DFT results

Calculations on K₃Si₃B₂O₁₀Cl (P2₁2₁2, no. 18) with r2SCAN yield a density of 2.70 g/cm³, an energy above competing phases of 10 meV/atom and a cohesive energy of 5.82 eV/atom.
With optB86b-vdW, we obtain for ScInS₂ (R3̄m, no. 166) a density of 4.18 g/cm³ and an energy above competing phases of 6 meV/atom.
Calculations on K₂PtBr₄ (P4/mmm, no. 123) with r²SCAN+rVV10 yield a density of 4.33 g/cm³, an energy above competing phases of 34 meV/atom and a cohesive energy of 3.25 eV/atom.
Calculations on LiAlCl₄ (I4̄, no. 82) with r2SCAN yield a density of 1.82 g/cm³, an energy above competing phases of -30 meV/atom and a cohesive energy of 3.63 eV/atom.
Calculations on LaCu₂ (P6/mmm, no. 191) with r²SCAN+rVV10 yield a density of 7.26 g/cm³, an energy above competing phases of -29 meV/atom, a cohesive energy of 4.34 eV/atom and a states at Fermi level of 0.57 per eV per atom.
With r2SCAN, we obtain for La₇Lu (Fm3̄m, no. 225) a density of 6.64 g/cm³, a cohesive energy of 3.96 eV/atom and a states at Fermi level of 1.48 per eV per atom.
Calculations on CaCuGa₃ (I4mm, no. 107) with r2SCAN yield a density of 5.67 g/cm³, an energy above competing phases of -7 meV/atom, a cohesive energy of 3.33 eV/atom and a states at Fermi level of 0.31 per eV per atom.
With PBEsol, we obtain for Ca₃La(BO₃)₃ (Amm2, no. 38) a density of 3.60 g/cm³.